GGA-PBEsol predicts that a sheet of SnGeO4 has an ionization energy of 8.5 eV.

r²SCAN predicts that Cs3H2F (Immm) has an onset of strong absorption (10 per μm) of 3.913 eV, a reflectance at 589 nm of 7.174 %, a refractive index at 589 nm of 1.732, an extinction coefficient at 589 nm of 0.000, a refractive index at 193 nm of 1.622 and an extinction coefficient at 193 nm of 0.454.

HSE06+D3(BJ) predicts that Ta2MoS5Se (Cm, no. 8) (sheared by +3% between the [100] and [010] axes) has a density of states within about 0.2 eV of the Fermi level of 0.443 states/eV per atom, an energy relative to the unstrained cell of 4.098 meV/atom and a shear stress of 2.495 GPa.

PET-OMat-S (machine-learned potential) gives Ti4CrC2N3 (R3m, no. 160) a bulk modulus of 245 GPa.

Stillinger-Weber (force field) predicts that Cd6SSeTe4 (P3m1, no. 156) has a lowest optical phonon at the zone centre (negative if imaginary) of 27.95 cm⁻¹.

SevenNet-l3i5+D3(BJ) (machine-learned potential) gives ordered HgSe0.5Te0.5 (P-4m2, no. 115) a volume of 32 Å³/atom.

rVV10 predicts that C10Br8N2 (P21/c, no. 14) (under 3 GPa pressure) has a hole mass (harmonic mean over directions) of 2.117 m_e.

HSE06+D3 gives C8H26Al2N4 (P-1, no. 2) (+1% (001) biaxial strain) a longest distance from C to its first shell of neighbours of 1.102 Å.